At the r²SCAN+rVV10 level, one CO molecule in BPSG (Si$_{28}$B$_6$P$_4$O$_{75}$ model, Si:B:P = 14:3:2) (at the minimum-energy site of one simulation cell, centre 2.86 Å from the closest atom of the guest-free glass, closest contact C···O = 2.87 Å) (remark: not checked against measurements; the glass is a bond-switching model) shows a solution energy (relative to the free gas, negative if bound) of -0.26 eV and a ΔZPE of dissolution of 0.04 eV.

At the r²SCAN+rVV10 on r²SCAN geometries level, an extra La atom in hydrogenated amorphous silicon nitride (SiN:H) with 20% H (charge 0, mean over cells' lowest sites) (remark: not checked against measurements; the glass is a bond-switching model; charge or spin leaves the guest in some cells; the guest binds to a flaw of the glass in some cells) shows a solution energy referenced to bulk La of -2.51 eV and an incorporation energy relative to an isolated La atom of -6.73 eV.

According to PBEsol on r²SCAN geometries, Al$_\text{Si}$ in orthorhombic nickel monosilicide (NiSi) [#62] (rich limits from the elemental reference phases or the onset of spontaneous vacancy formation, neglecting secondary compound phases) (remark: not checked against measurements) has an E$_{sol}$(Al), Ni-rich, μ_Al = E$_{bulk}$(Al) of -1.15 eV and an E$_{sol}$(Al), Si-rich, μ_Al = E$_{bulk}$(Al) of 0.04 eV.

According to HSE06 on r²SCAN geometries, an extra Ga atom in organosilicate glass (SiCOH) with one methyl group to each Si (+1 charge state, Fermi level at the middle of the gap, averaged over supercells using the most stable site in each) (remark: not checked against measurements; the glass is a bond-switching model) has an incorporation energy relative to an isolated Ga atom of -1.22 eV.

At the RPBE on rescaled r²SCAN geometries level, S at a vacancy trap on the Ru sublattice of cubic ruthenium monosilicide (RuSi) [#221] (S adjacent to 6 Si and 2 Ru, including the cost of creating the vacancy, H$_2$S as S source with H$_2$ as by-product, elemental reservoir for the removed Ru) (remark: not checked against measurements) shows an energy of solution ΔE$_{sol}$ (ZPE not included) of 4.99 eV and an energy of dissolution (r2SCAN ZPVE included) of 4.91 eV.

According to r²SCAN on r²SCAN+rVV10 geometries, one H2O molecule in amorphous SiO$_2$ (low density) (at the minimum-energy site of one simulation cell, centre 2.69 Å from the closest atom of the guest-free glass, closest contact H···O = 2.11 Å) (remark: not checked against measurements; the glass is a bond-switching model) has a solution energy (relative to the free gas, negative if bound) of -0.29 eV.

At the DD-PBE0 on r²SCAN geometries level, ruthenium interstitial in amorphous Al$_2$SiO$_5$ (+1 charge state, Fermi level at the middle of the gap, averaged over supercells using the most stable site in each) (remark: not checked against measurements; a learned potential made the glass) shows an incorporation energy relative to an isolated Ru atom of -2.52 eV.

According to PBEsol on r²SCAN geometries, Nb$_\text{Si}$ in orthorhombic titanium disilicide (TiSi$_2$) [#70] (remark: not checked against measurements) has a defect formation energy of dissolved Nb, chemical potentials fixed by bulk Nb and bulk Si of 1.73 eV.

At the DFT (r2SCAN) level, an extra Co atom in organosilicate glass (SiCOH) with two methyl groups to three Si (charge -1, Fermi level at mid-gap, mean over cells' lowest sites) (remark: not checked against measurements; the glass is a bond-switching model) shows a solution energy referenced to bulk Co of 5.05 eV and an incorporation energy relative to an isolated Co atom of 0.42 eV.

According to PBEsol on r²SCAN geometries, an extra La atom in amorphous Ru50Ta50 (relaxed from the largest voids, mean over sites) (remark: not checked against measurements; a learned potential made the glass) has a solution energy referenced to bulk La of 1.62 eV.

According to r²SCAN on r²SCAN+rVV10 geometries, one H2 molecule in a-SiO$_2$ with OH:Si = 1:6 (Si$_{36}$O$_{75}$H$_6$ cell) (at the minimum-energy site of one simulation cell, centre 3.18 Å from the closest atom of the guest-free glass, closest contact H···O = 2.96 Å) (remark: not checked against measurements; the glass is a bond-switching model) has a solution energy (relative to the free gas, negative if bound) of -0.06 eV.

According to PBEsol on r²SCAN geometries, Cu$_\text{Nb}$ in trigonal diniobium nitride (Nb$_2$N) [#162] (rich limits from the elemental reference phases or the onset of spontaneous vacancy formation, neglecting secondary compound phases) (remark: not checked against measurements) has an E$_{sol}$(Cu), Nb-rich, μ_Cu = E$_{bulk}$(Cu) of 2.71 eV and an E$_{sol}$(Cu), N-rich, μ_Cu = E$_{bulk}$(Cu) of 1.11 eV.